Calculated properties

With HSE06 on r2SCAN geometries, we obtain for an O atom (bonded to 2 In and 2 Zn; 3.92 Å from the defect) at interstitial H (charge +1; as a hydroxyl; nearest metals Zn at 2.5 Å, In at 2.6 Å, In at 2.7 Å, Zn at 2.9 Å and In at 3.1 Å) in amorphous 2:1:2 indium-gallium-zinc oxide (remark: such values missed their lab check; a learned potential made the glass) an oxygen-17 quadrupolar coupling C_Q of 3.18 MHz.
Calculations on TiO2 (anatase, 16 f.u.) with Ti partially replaced by 1 Mg and 2 Sb (most stable arrangement identified, C2 cell fully relaxed at 0 GPa, ideal anatase axis convention with a ≤ b) with DFT (LDA) (remark: the same calculation in r2SCAN+rVV10 missed its lab check) yield a soft-mode wavenumber along a of 256 cm⁻¹, a soft-mode wavenumber along b of 256 cm⁻¹, an ω_soft (E ∥ c) of 327 cm⁻¹, a soft-mode share of the a-axis lattice permittivity of 0.18, a Δε_soft/ε_ion along b of 0.18 and a fraction of the c-axis ionic permittivity due to the soft mode of 0.20.
With rev-vdW-DF2, we obtain for the surface reaction Mo(C6H6)2* → Mo(cyclo[CCHCHCHCHCH])(C6H6)* + H* on Mo(321) with a preadsorbed CO coverage of 6.6 per nm² (1.67 nm² surface supercell) (remark: this method missed its lab check on clean surfaces' barriers; it binds differently on the clean surface) a ΔETS relative to the clean surface (gas-phase reference for both) of 2.06 eV.
Calculations on Ag_{Zr} in monoclinic zirconia (charge +2, spin 1/2, about C1 symmetry, nucleus: Zr with 7 O at 2.03 to 2.28 Å, 2.17 Å from the atom with the most spin) with r2SCAN on HSE06 geometries (remark: a lower, rearranged state exists) yield a ⁹¹Zr quadrupole coupling constant CQ of -22.2 MHz and a Voronoi spin population of the atom of -0.013 electrons.